freestanding (101)-oriented Hf0.5Zr0.5O2 thin film 8 cation layers thick, cut from the ferroelectric orthorhombic Pca2_1 phase, slab with 3 additional O per side in a 37 Å² cell forming surface peroxide, c as the polar axis, Hf planes alternating with Zr planes
functional: r2SCAN+rVV10
remark: not checked against measurements
interlayer spacing between cation layers 7 and 8 (numbered from the positively polarized surface): 1.771 angstrom